Simulation summary

DFT-PBE run on HfTiV2N4 [P2/m, no. 10] (remark: doubtful: it includes the strain energy of another functional's geometry) finished: formation energy = -1.27 eV per atom
PET-MAD-S 1.6 (machine-learned potential) run on TaNbC2 [Imma, no. 74] finished: formation energy = -0.72 eV per atom
revPBE run on FeCo9 [P-6m2] (remark: doubtful: it includes the strain energy of another functional's geometry) finished: formation energy = 0.03 eV per atom
DFT-PBE run on V3Ti2Ge3 [P63/mcm, no. 193] (remark: doubtful: it includes the strain energy of another functional's geometry) finished: formation energy = -0.36 eV per atom
SevenNet-l3i5 (machine-learned potential) run on Al3As2Sb [C222, no. 21] finished: formation energy = -0.36 eV per atom
DFT (LDA) run on ScYAlN3 [I4mm, no. 107] (remark: doubtful: it includes the strain energy of another functional's geometry) finished: formation energy = -1.98 eV per atom
PET-OMat-S (machine-learned potential) run on Cu2MgHfSe4 [P-3m1, no. 164] finished: formation energy = -0.58 eV per atom
PW91 run on K2AgMnF6 [Fm-3m, no. 225] (remark: doubtful: it includes the strain energy of another functional's geometry) finished: formation energy = -2.36 eV per atom